[PBEsol] FeB (Pnma): energy of formation = -0.45 eV/atom; vs experiment: formation enthalpy = -71.2 kJ/mol (orthorhombic)
[rSCAN] SnPbP₂ (P6̄m2) (remark: doubtful: it includes the strain energy of another functional's geometry): energy of formation = 0.15 eV/atom
[PBE] Tm4Fe3Sb8 (I222): energy of formation = -0.52 eV/atom
[PET-OMat-S (machine-learned potential)] SnSi3C4 (P-43m): energy of formation = 0.08 eV/atom
[PBE] Cr₂F₅ (C2/c) (remark: doubtful: it includes the strain energy of another functional's geometry): energy of formation = -2.46 eV/atom
[r²SCAN] NaPt3Al (P6/mmm): energy of formation = -0.66 eV/atom
[PW91] TaScPb₂O₆ (P4/mmm) (remark: doubtful: it includes the strain energy of another functional's geometry): energy of formation = -2.45 eV/atom
[PBE] cubic perovskite YAlO3 (Pm-3m): energy of formation = -3.15 eV/atom; vs experiment: YAlO3 (perovskite, Pnma): formation enthalpy = -1813.4 kJ/mol (298 K)
[r²SCAN] KBiSn2O6 (P4/mmm): energy of formation = -1.68 eV/atom
[PBE+D3(BJ)] NbZr₃Se₈ (Pmm2): energy of formation = -1.04 eV/atom
[PW91] Sc₂O₂Se (I4/mmm) (remark: doubtful: it includes the strain energy of another functional's geometry): energy of formation = -2.93 eV/atom
[SevenNet-0 (machine-learned potential)] Zr₂NO (R3̄m): energy of formation = -1.98 eV/atom
[r²SCAN] ZrHfPb₂O₆ (P4/mmm) (remark: doubtful: it includes the strain energy of another functional's geometry): energy of formation = -2.77 eV/atom
[PBE] PdReAs (P31m): energy of formation = 0.39 eV/atom
[SevenNet-l3i5 (machine-learned potential)] SiGe3O8 (Pmm2): energy of formation = -1.84 eV/atom
[MACE-MPA-0 (machine-learned potential)] NbScCa₂O₆ (Pmm2): energy of formation = -3.13 eV/atom